Calculated properties

| formula | space group | case | theory | result |
|---|---|---|---|---|
| intermetallic WPtAu (1 0 0) surface | P4/nmm | 5.5-Å-thick slab | r2SCAN+SOC | E_surf 1.95 J/m2 |
| Ga4Al4SeSTe10 | P1 | - | r²SCAN | V/N 30.8 A^3/atom |